{"formula": "m-HfO2", "case": "S–H defect pair (S_O–H_i), q = +1, 3-coordinate O site, point group C1", "xc": "HSE06 at r2SCAN's lattice", "H-O bond distance at the defect site [Å]": 0.971, "d(H···O) from the defect H to the closest acceptor it faces [Å]": 1.872}
{"formula": "quartz (SiO2)", "sg": "#154", "case": "Ge–H defect pair (Ge_Si–H_i), defect charge -1, C1 point symmetry", "xc": "HSE06 at r2SCAN's lattice", "remark": "the structure may be metastable in r2SCAN", "H-O bond distance at the defect site [Å]": 0.980, "d(H···O) from the defect H to the closest acceptor it faces [Å]": 1.635}
{"formula": "monoclinic Ga2O3", "case": "Al–H defect pair (Al_Ga–H_i), defect charge +1, Ga site with coordination number 6, local symmetry Cs", "xc": "RPBE at r2SCAN's lattice", "H-O bond distance at the defect site [Å]": 0.980, "d(H···O) from the defect H to the closest acceptor it faces [Å]": 2.132, "⟨d(Al–O)⟩ over 3 O neighbors of the defect Al [Å]": 1.889}
{"formula": "α-Al2O3", "sg": "#167", "case": "Ga–H defect pair (Ga_Al–H_i), defect charge +1, C1 point symmetry", "xc": "PBEsol at r2SCAN's lattice", "H-O bond distance at the defect site [Å]": 1.020, "d(H···O) from the defect H to the closest acceptor it faces [Å]": 1.666}
{"formula": "HfSiO4", "sg": "#141", "case": "vacancy–H defect pair (V_Hf–H_i), defect charge -1, C1 point symmetry", "xc": "HSE06 at r2SCAN's lattice", "remark": "further local modes may be missing", "H-O bond distance at the defect site [Å]": 0.974, "d(H···O) from the defect H to the closest acceptor it faces [Å]": 2.1, "length of the defect's O-O bond [Å]": 1.448}
{"formula": "anatase TiO2", "sg": "#141", "case": "F–H defect pair (F_O–H_i), defect charge +2, near-Cs geometry, strictly C1", "xc": "PBEsol at r2SCAN's lattice", "remark": "the defect's name may not fit its relaxed structure", "H-O bond distance at the defect site [Å]": 0.991, "d(H···O) from the defect H to the closest acceptor it faces [Å]": 2.112, "⟨d(F–Ti)⟩ over 2 Ti neighbors of the defect F [Å]": 2.074}
{"formula": "monoclinic ZrO2", "sg": "#14", "case": "vacancy–H defect pair (V_Zr–H_i), defect charge -3, C1 point symmetry", "xc": "PBEsol at r2SCAN's lattice", "remark": "the structure may be metastable in r2SCAN", "H-O bond distance at the defect site [Å]": 1.008, "d(H···O) from the defect H to the closest acceptor it faces [Å]": 1.737}